First-principles data

| formula | space group | case | functional | result |
|---|---|---|---|---|
| CdZrTeO6 | P312 | - | HSE06 | theoretical band gap 3.71 eV |
| Rb2LiPO4 | Cmc21 | (010) surface | r²SCAN | ionization potential 4.00 eV |